Computed values

## clean Mo(110) compared with amorphous SiO2 with an OH density of 4.1 nm⁻², initial uptake of Mo(CO)6 after the inhibitor butylamine (100 Pa; a full layer wherever it stays), under 10 Pa of precursor
transition-state theory on optB88-vdW//r²SCAN+rVV10 (no better than guessing on published processes) results
remark: r2SCAN+rVV10 missed its lab check on sticking probabilities; first steps on ideal surfaces, not a film's selectivity; one patch of a glass that a learned potential made; the slab has a lower form; this approach missed its lab check on selectivity
log10 of the Mo(110)/SiO2 uptake rate ratio at 150 °C: -38.6